First-principles data

Within DD-r²SCAN, the Cu(i)–Sc(Hf) center in monoclinic HfO2 (lowest formation energy configuration for each q) (remark: the supercell may bias an open shell's anisotropy; not checked against measurements) is found to have a biaxial strain coefficient of the formation energy ((001) plane, tensile strain positive) in charge state +1, Fermi energy at the valence-band maximum of -102 meV/% and a linear coefficient of E_f(ε) for uniaxial stress in the [100] direction, ε > 0 in tension, charge state +1, ε_F at the VBM of -53 meV/%.